First-principles data

| crystal | space group | system | functional | remark | result |
|---|---|---|---|---|---|
| vanadium tantalum carbide VTaC<sub>2</sub> | P3 | Mo<sub>Ta</sub> (site 3 of 3), 1 in 9 | DFT (PBEsol) | - | substitution energy E<sub>sub</sub> 0.5 eV |
| calcium gold germanide CaAu<sub>2</sub>Ge<sub>2</sub> | I4/mmm | As<sub>Ge</sub>, 1 in 10 | DFT (r2SCAN) | - | D(E) averaged from about 0.4 eV below to about 0.4 eV above E<sub>F</sub> 0.282 states/eV per atom |
| AlB<sub>2</sub>P<sub>2</sub>As | I-4m2 | - | DFT (PBEsol) | - | directionally averaged hole effective mass (harmonic mean) 0.281 m_e; modulus of rigidity (Hill average) 88.10 GPa; VRH-averaged elastic modulus E 213.6 GPa; C<sub>11</sub> 253.8 GPa; C<sub>12</sub> 31.40 GPa |
| Fe-Rh-Ni compound FeRhNi<sub>6</sub> | P-6m2 | neutral Fe<sub>Ni</sub> (site 2 of 2), 24-atom cell, from the pure elements | DFT (r2SCAN) | - | ΔE<sub>f</sub> -0.1 eV |
| Rb2AgNbS4 | Fddd | (010) surface, 6.8 Å film | DFT (r2SCAN) | - | ionization potential (IP) 5.0 eV |
| magnesium hafnium arsenide MgHfAs<sub>2</sub> | R-3m | (11-20) facet, 7.6 Å film | HISS+SOC | doubtful: this k-mesh is coarse for a metal | ionization potential (IP) 5.0 eV |
| MnGaAl | P42/mmc | - | DFT (PBEsol) | - | D(E) averaged from about 0.4 eV below to about 0.4 eV above E<sub>F</sub> 0.567 states/eV per atom; spin polarisation of the electronic states near the Fermi level 3.21 %; largest atomic spin magnetic moment 1.350 μ_B |
| La6GaSn2 | P-62m | - | PET-OMAD-S (machine-learned potential) | - | C<sub>44</sub> 15.21 GPa; polycrystalline Poisson's ratio ν (Hill average) 0.415; longitudinal wave velocity of the polycrystalline aggregate 2.955 km s⁻¹; transverse acoustic velocity v<sub>T</sub> in polycrystalline form 1.129 km s⁻¹; Debye temperature from elastic wave velocities 121.4 K |